Computed values

| Formula | Case | Method | Remark | Result |
|---|---|---|---|---|
| bare copper(110) | inhibitor layer of aniline (bound by aniline → C6H6N* + ½ H2), slab cell with a surface area of 1.08 nm² | optB88-vdW//r2SCAN+rVV10 | r2SCAN+rVV10 missed its lab check on layers' densities and losses | reaction energy per added molecule from 0 to 0.9 per nm² -0.98 eV; reaction energy per added molecule from 0.9 to 1.9 per nm² -0.66 eV; reaction energy per added molecule from 1.9 to 2.8 per nm² -1.22 eV; reaction energy per added molecule from 2.8 to 3.7 per nm² -1.12 eV; reaction energy per added molecule from 3.7 to 4.6 per nm² -0.19 eV |
| hydroxylated α-Al2O3(0001) surface with 15.3 bridging OH groups per nm² | ordered monolayer of the silanetriol C10H7F17O3Si (O-H* + R-Si(OH)3 → O-Si(OH)2R* + H2O, R = 1H,1H,2H,2H-perfluorodecyl) | r2SCAN+rVV10 on rev-vdW-DF2 geometries | not checked against measurements; the silanes aren't cross-linked; a small difference, which magnifies errors | differential reaction energy per molecule from 2.56 to 3.41 molecules/nm² (negative = favorable) -1.1 eV |